Formula, Space group, Case, Theory, Remark, Result, measured
trigonal HfSnS2Se2, P-3m1, -1.5% biaxial strain in the (0001) plane, rev-vdW-DF2, -, lowest optical phonon at the zone centre (negative if imaginary) 23.03 cm⁻¹, -
Mg2GeO4, Fd-3m, -, QSGW, -, calculated band gap 7.45 eV, "Mg2GeO4 (spinel, Fd-3m): optical gap = 5.1 eV (film, spectroscopic ellipsometry)"
cubic CsBaIrH6, F-43m, -, HSE06, -, calculated smallest direct gap 4.236 eV, -
KLaIn2Br6, R3, -, HSE06, -, elastic constant C13 7.96 GPa; elastic constant C33 11.03 GPa; elastic constant C44 4.26 GPa; Poisson's ratio (Hill average) 0.367; longitudinal speed of sound in a polycrystal 2.050 km/s; transverse speed of sound in a polycrystal 0.939 km/s, -
rhombohedral LaSr4, R-3m, -, PET-OMAD-S (machine-learned potential), without LO-TO splitting, top optical phonon 114 cm-1, -
Mn2Fe3, Fmmm, at 6 GPa, MEAM (force field), without LO-TO splitting, top optical phonon 284 cm-1, -
zinc-blende SiGe, -, "+2.25% uniaxial strain along [110], other dimensions held", HSE06, -, lowest optical phonon at the zone centre (negative if imaginary) 408.8 cm⁻¹, -
hexagonal Ti4Mg3, P6/mmm, -, r²SCAN, -, volume 18.7 Å³/atom, -